Calculated properties

rev-vdW-DF2 predicts that Ge2BiScS5 in P3m1 (same cell size and shape as Ge2BiGaS5) has a mean nearest-neighbour (NN) spacing of 2.629 angstrom and an avg. NN distance at the Sc site (6 neighbors) of 2.613 angstrom.
GGA-PBEsol predicts that Co2PAs in Pmc21 (-3.6% biaxial strain parallel to (001), zero out-of-plane strain) has a mean nearest-neighbour (NN) spacing of 2.201 angstrom, a minimum first-shell coordination distance d_min of As of 2.246 angstrom and a first-shell As bond distance (max.) of 2.330 angstrom.
GGA-PBEsol predicts that Co7Hf4Ge6 in Im-3m (+2.4% biaxial strain parallel to (110), zero out-of-plane strain) has a mean nearest-neighbour (NN) spacing of 2.497 angstrom, a minimum first-shell coordination distance d_min of Co of 2.395 angstrom and a first-shell Co bond distance (max.) of 2.540 angstrom.
GGA-PBEsol predicts that a sheet of Bi3AsSeSTe4 has a mean nearest-neighbour (NN) spacing of 2.865 angstrom, a thickness between the outermost atoms of 7.355 angstrom, an a of 4.140 angstrom, a cell length b of 7.221 angstrom and an avg. NN distance at the As site (6 neighbors) of 2.815 angstrom.